Calculated properties

We ran hybrid DFT (HSE06) on K3NaAg4(NO3)4F4 [Pm] and found that its calculated VBM–CBM gap is 3.4 eV.
When Mn3FeV2F12 [P-1] is calculated with r2SCAN+U, the modulus of rigidity (G) is 27 GPa and the modulus of elasticity in tension is 74 GPa.
When Ba2Mn2Fe7GaO16 [P2] is calculated with r2SCAN+U, the bulk modulus B0 is 116 GPa.
When Pb5HfO8 [No. 10] is calculated with r2SCAN+rVV10, the E_form is -1.8 eV atom⁻¹.
We ran DFT (r2SCAN) on Al2Ge2O7 [P2/m] and found that its E_form is -2.5 eV atom⁻¹.
When Sr2AlO3 [No. 71] is calculated with DFT (r2SCAN), the modulus of rigidity (G) is 69 GPa and the modulus of elasticity in tension is 170 GPa.
We ran r2SCAN+rVV10 on MnBe2Sb [No. 156] and found that its density is 5.47 g/cm3, its ΔE vs. competing phases is 22 meV atom⁻¹, its crystal binding energy relative to isolated atoms is 3.67 eV atom⁻¹ and its electronic density of states at the Fermi level N(EF) is 0.19 per eV per atom.
When TaMn2Fe6 [No. 44] is calculated with DFT (r2SCAN), the maximum local magnetic moment is 4.09 Bohr magnetons, the saturation magnetisation μ_0M_s is 1.65 T, the modulus of the electron spin polarization P(EF) is 43 % and the energy by which FM order is favored over the best competing order is -13 meV per magnetic atom.